Simulation summary

At the DFT (r2SCAN) level, the recoil ejection of SiO(CH3) from the surface of α-cristobalite SiO₂(101) surface carrying 4.9 OCH₃ per nm² (whole SiO(CH₃) group kicked along the outward surface normal, 3 Si–O bonds to the surface, group's Si atom 3.33 Å below the topmost atom, 1.63 nm² cell, 0 K) (remark: not checked against measurements) shows an energy to remove a neutral SiO(CH₃) fragment to infinity without any relaxation of 15.98 eV.
According to HSE06 on r2SCAN geometries, the recoil ejection of Hf from the surface of reconstructed, initially unterminated m-HfO₂(001) with 2 Br substituting for each O (0.9 per nm²) (0 K, 1.06 nm² cell, Hf kicked outward along the normal, 5 Hf-O and 1 Hf-Br bonds to the surface, 1.92 Å below the topmost atom) (remark: not checked against measurements) has an unrelaxed binding energy of Hf (cost of removal as a neutral atom, all atoms fixed) of 23.72 eV.
At the r2SCAN+rVV10 on r2SCAN geometries level, the recoil ejection of Br from the surface of Br-modified Al(110) (1.1 Br nm⁻² added to the bare surface) (Br knocked outward at 0° to the surface normal, no atom higher, 1 Br-Al bond to the substrate, 0.90 nm² supercell at 0 K) (remark: the same calculation in r2SCAN missed its lab check on differences between elements' cohesive energies) shows an unrelaxed binding energy of Br (cost of removal as a neutral atom, all atoms fixed) of 3.47 eV.
According to PBEsol on r2SCAN geometries, the recoil ejection of Br from the surface of clean Si(100)-p(2×2) buckled-dimer surface after addition of 8.5 Br atoms per nm² (Br knocked outward at 0° to the surface normal, no atom higher, 1 Br-Si bond to the substrate, 1.18 nm² supercell at 0 K) (remark: the same calculation in r2SCAN missed its lab check on differences between elements' cohesive energies) has an unrelaxed binding energy of Br (cost of removal as a neutral atom, all atoms fixed) of 3.78 eV.